DFT results

* bare NiAl (110) substrate, surface Ni atom (bonded to 6 Al and 4 Ni, and to C of the adsorbate; 0.1 Å below the adsorbate-free surface's top heavy atom; one of 2 alike) beside reacted InMe3 (split into C2H6In (on Al and Ni) and CH3 (on Al and Ni)), coverage 1.08 per nm²: r2SCAN+rVV10 (remark: other products may be lower) distance from Ni to its nearest bonded Al neighbour 2.42 Å, distance from Ni to its farthest bonded Al neighbor 2.54 Å, shortest Ni–Ni bond length 2.70 Å, longest Ni-Ni bond distance 2.95 Å, Ni–C bond length to the adsorbate 2.24 Å